According to ωB97X-D3(BJ), WO2Cl2 + In(CH3)3 → WO2(CH3)Cl + In(CH3)2Cl (gas-phase ligand exchange) has a length of the newly formed W–C bond in the first product of 2.10 angstrom, a W-C Mayer BO (bond formed, product 1) of 1.06, a net atomic charge of W in the first product by Hirshfeld partitioning of 0.79 e, a d(In–Cl) of the new bond in the second product of 2.36 angstrom, an In-Cl Mayer BO (bond formed, product 2) of 0.92 and a partial atomic charge of indium in the second product (Hirshfeld method) of 0.62 e.